{"compound": "tetragonal LiZrBi", "space_group": "#129", "system": "in the ScZrBi lattice", "method": "HSE06 hybrid DFT", "density of states within about 0.2 eV of the Fermi level [states/eV per atom]": 0.609}
{"compound": "tetragonal Ru₂Al₃", "space_group": "#139", "system": "+1.12% shear, axes [100] and [001]", "method": "r²SCAN+rVV10", "density of states within about 0.2 eV of the Fermi level [states/eV per atom]": 0.249}